We ran PET-OMAD-S (machine-learned potential) on Zr5C2N3 (space group R-3m) and found that its formation energy per atom is -1.61 eV atom⁻¹.